Calculations on PtPdGe2 (space group Pmn2_1) with PBEsol+DMFT yield a calculated electronic band gap of 0.00 eV.

With r2SCAN, we obtain for Pt2AgZn2(100) surface (space group P4/mbm) (11.0 Å thick) a γ_surf of 1.61 J m⁻².

Calculations on CuSiF6 (space group P-1) with PBEsol yield an enthalpy of formation of -2.51 eV per atom.

With vdW-DF-cx, we obtain for a (110) thin film of NiFe (~9 Å thick ({100} of the parent cubic lattice), outermost Fe replaced by Co) an electronic DOS in a window of about ±0.2 eV centered on the Fermi energy of 1.028 states/eV per atom, a spin polarisation near the Fermi level of -73.45 % and a maximum site-projected spin moment of 2.580 Bohr magnetons.

With optB88-vdW, we obtain for Hf6IrSb2 (space group P31m) an electronic DOS in a window of about ±0.4 eV centered on the Fermi energy of 0.650 states/eV per atom.

With r2SCAN, we obtain for a neutral Ta vacancy in TaCo2Al5 (space group I4/mmm) (40-atom cell) an electronic DOS in a window of about ±0.4 eV centered on the Fermi energy of 0.299 states/eV per atom.

Calculations on CsPSSe2 (space group Immm) with r2SCAN yield a hole conductivity effective mass (directional harmonic mean) of 1.005 m_0.

Calculations on W2Ni5Pt (space group P-4m2) (far pair) with WC (remark: doubtful: the average over energy may be far from the value at the Fermi level itself, and can even change the other way) yield an electronic DOS in a window of about ±0.4 eV centered on the Fermi energy of 0.391 states/eV per atom.

Calculations on Co8Pt3 (space group C2/m) with PET-OMat-S (machine-learned potential) yield a B0 of 110 GPa.

Calculations on a Si-for-Ga substitution (site 5 of 6) in In2Ga6P7As (space group R3m) (substitution level 1/18) with r2SCAN+D3(BJ) yield a substitution energy of 1.67 eV.

With PBEsol, we obtain for La3Ti2N6(101) surface (space group I4/mmm) (3.9 Å thick) a workfunction of 4.18 eV.

Calculations on ZrCrGe (space group P-62m) with MS-PBEl yield a magnetic moment per atom of 0.58 Bohr magnetons per atom.

With SevenNet-l3i5 (machine-learned potential), we obtain for Fe2PdB2 (space group P4/mbm) an enthalpy of formation of -0.18 eV per atom.

Calculations on a La-for-Y substitution in MgYSc2Zn4 (space group R-3m) (dopant: La, 25%) with r2SCAN yield a length of lattice vector a of 4.704 angstrom, a c of 24.55 angstrom, an average of the 8 shortest interatomic distances from the doping site of 3.067 angstrom and a ΔV_atom/V_atom of 1.815 %.

With HISS, we obtain for Mg3ZnO4(100) surface (space group Imm2) (5.2 Å thick) a calculated direct band gap of 4.558 eV.

With r2SCAN+D3(BJ), we obtain for ScInO(11-20) surface (space group R-3m) (10.3 Å thick) a γ_surf of 1.13 J m⁻².

Calculations on a neutral Ag-site vacancy (site 3 of 3) in Ag5Al3 (space group C2/m) (periodic cell with 24 atoms) with HSE06 yield an electronic DOS in a window of about ±0.4 eV centered on the Fermi energy of 0.223 states/eV per atom.

Calculations on the (110) surface of Hf3Nb2C3N2 (space group I4/mmm) (9.0 Å film) with LDA yield a workfunction of 3.20 eV.

Calculations on a neutral Pd-site vacancy (12-fold site) in Pd2Sn (space group P-62m) (tin-rich, 27 atoms/cell) with MACE-MPA-0 (machine-learned potential) yield a formation energy E_f of 0.11 eV.

Calculations on Li4SO (space group P4/mmm) with PBEsol yield a total (electronic + ionic) dielectric constant of 11.5.

Calculations on the neutral N interstitial in Ir3B2 (space group Fdd2) (boron-rich, 30 atoms/cell) with rVV10 (remark: doubtful: it includes the strain energy of another functional's geometry) yield a formation energy E_f of 3.51 eV.

Calculations on neutral interstitial F in elpasolite-type K2LiFeF6 (30-atom cell, chemical potentials of the pure elements) with HSE06 (remark: doubtful: it includes the strain energy of another functional's geometry) yield a formation energy E_f of 2.41 eV.

With r2SCAN, we obtain for Al substituting for Pt in L12 MnPt3 (space group Pm-3m) (1 in 24) a length of lattice vector a of 3.905 angstrom, an average of the 12 shortest interatomic distances from the doping site of 2.735 angstrom and a ΔV_atom/V_atom of -0.199 %.

Calculations on a neutral Si-site vacancy (next to 3 C) in Si5C2Sn3 (space group Cm) (periodic cell with 30 atoms) with PBEsol yield an electronic DOS in a window of about ±0.4 eV centered on the Fermi energy of 0.285 states/eV per atom.